First-principles data

Calculations on Sn2GeSi (P3m1) with PBE+D3 (remark: doubtful: it includes the strain energy of another functional's geometry) yield an E_form of 0.14 eV atom⁻¹.
With DFT (PBEsol), we obtain for TaSiC2(11-20) (R3m, No. 160) (9.6 Å slab) (remark: doubtful: it includes the strain energy of another functional's geometry) a γ_surf of 2.03 J m⁻².
With vdW-DF-cx, we obtain for a thin film exposing the (10-10) face of Sr (approx. thickness 11 Å, Pb instead of the outermost Sr) a vacuum work function of 3.24 eV.
Calculations on KMnS2 (C2/c, No. 15) with SevenNet-0 (machine-learned potential) yield a cell volume per atom of 25.0 Å^3/atom.